formula, space group, system, functional, remark, result, experiment
orthorhombic B2AlAs3, "Imm2, #44", -, DFT-PBEsol, -, bulk modulus 109 GPa, -
tetragonal TaVO5, "I4mm, #107", lattice parameters set to TaNbO5 values, PBEsol+U, doubtful: the gap is so narrow that the bands may be crossed or inverted, calculated band gap 0.09 eV, -
ZrNiSn, F-43m, on the lattice of ZrPtSn, hybrid DFT (HSE06), -, magnetic moment 0.00 μB/atom, -
CrOF, -, 2D sheet, DFT-PBEsol, -, mean distance to the nearest neighbour 1.946 Å; height between the outermost atoms 4.193 Å; lattice constant a 2.968 Å; lattice constant b 3.857 Å; mean distance from the F site to its 2 nearest neighbours 1.934 Å, -
trigonal ScBN2, "P3m1, #156", -, PET-OMat-S (machine-learned potential), -, volume 10.3 Å³/atom, -
trigonal Cd5ZnS3Se3, "P3m1, #156", -, PET-OMat-S (machine-learned potential), -, lowest optical phonon at the zone centre (negative if imaginary) 23.61 cm⁻¹, -
orthorhombic Cd2HgTe3, "C222_1, #20", -, MACE-MPA-0 (machine-learned potential), -, formation energy -0.39 eV/atom, -
trigonal Al3PAs2, "P3m1, #156", -, DFT-PBEsol, -, lattice constant a 3.967 Å; lattice constant c 9.719 Å; density 3.282 g/cm³; mean distance to the nearest neighbour 2.413 Å, -
rhombohedral ScZnInO4, "R3m, #160", -, DFT (LDA), doubtful: it includes the strain energy of another functional's geometry, formation energy -2.43 eV/atom, -
monoclinic Ti2VCN2, "C2/m, #12", -, DFT-PBE, -, density of states within about 0.4 eV of the Fermi level 0.435 states/eV per atom, -
tetragonal PbSn4S5, "I4/mmm, #139", -, PET-OMat-S (machine-learned potential), -, volume 25.4 Å³/atom, -
trigonal Cu2InGaO4, "P-3m1, #164", -, DFT (LDA), -, formation energy -1.36 eV/atom, -
rhombohedral calcium carbodiimide, "R-3m, #166", (0001) plane strained biaxially by +1%, DFT-PBE, -, "hole mass (harmonic mean over directions) 0.898 m_e; energy relative to the unstrained cell 0.814 meV/atom; mean in-plane stress, positive in tension 1.027 GPa", -
rhombohedral HfZr2Nb2N5, "R3m, #160", external pressure of 16 GPa, DFT (r2SCAN), -, density of states within about 0.2 eV of the Fermi level 0.321 states/eV per atom, -
tetragonal AlInMnNi, "P4/mmm, #123", (001) plane strained biaxially by +1%, MACE-MPA-0 (machine-learned potential), -, volume 14.7 Å³/atom, -
hexagonal TaTiN2, "P-6, #174", -, PW91, -, density of states within about 0.4 eV of the Fermi level 0.362 states/eV per atom, -
CsCl-type LiHg, "Pm-3m, #221", -, DFT-PBE, -, lattice constant a 3.334 Å; density 9.296 g/cm³; mean distance to the nearest neighbour 2.888 Å, "a = 3.29 Å (CsCl type, 298 K)"
orthorhombic WGeO4, "Pnna, #52", (010) plane strained biaxially by -0.5%, DFT-PBE, -, electron effective mass 2.22 m_e, -
tetragonal NbTaSi2, "P4/mmm, #123", -, DFT-PBE, -, bulk modulus 157 GPa, -
cristobalite-type boron orthophosphate, -, -, DFT-PBEsol, -, shear modulus (Hill average) 59.75 GPa; Young's modulus (Hill average) 132.7 GPa; elastic constant C11 145.0 GPa; elastic constant C12 -37.97 GPa; elastic constant C13 43.64 GPa, -
wurtzite InSb, P63mc, "+2% biaxial strain in the (0001) plane, other dimensions held", AM05, -, lowest optical phonon at the zone centre (negative if imaginary) 32.91 cm⁻¹, -
IrPd2Ni5Si8, Pm, "+1.5% uniaxial strain along [100], other dimensions held", DFT-PBE, -, mean distance to the nearest neighbour 2.344 Å; shortest distance from Ir to its first shell of neighbours 2.402 Å; longest distance from Ir to its first shell of neighbours 2.910 Å, -
KClF4, I4/mcm, -, DFT (r2SCAN), -, electron effective mass 1.61 m_e, -
SiP, -, "sheet, +2% biaxial strain in its plane", LAK, -, hole mass (harmonic mean over directions) 1.355 m_e, -
Zr4S5Se3, -, "2D sheet, under an in-plane biaxial strain of +0.8%", HSE06@PBE, -, electron affinity 4.77 eV, -
monoclinic Ge3Sn8C3, "Cm, #8", -, PBE+D3(BJ), -, volume 24.0 Å³/atom, -
tetragonal WReO6, "P4/mmm, #123", -, DFT-PBE, -, volume 13.9 Å³/atom, -
K3Cl2Br, P-3m1, -, PBE+D3(BJ), -, lowest optical phonon at the zone centre (negative if imaginary) 89.74 cm⁻¹, -
orthorhombic W2MoSi6, "C222, #21", (100) plane strained biaxially by +1.6%, DFT-PBE, -, lowest optical phonon at the zone centre (negative if imaginary) 141.9 cm⁻¹, -
tetragonal RhPtAl2, "P4/mmm, #123", -, DFT (r2SCAN), -, density of states within about 0.2 eV of the Fermi level 0.395 states/eV per atom; mean Fermi velocity 6.297 10⁵ m/s, -
rhombohedral NiZrO3, "R-3, #148", -, DFT-PBEsol, -, formation energy -2.26 eV/atom, -
TiPt3SSe7, Pm, -, PBE+D3(BJ), -, mean distance from the Ti site to its 6 nearest neighbours 2.573 Å, -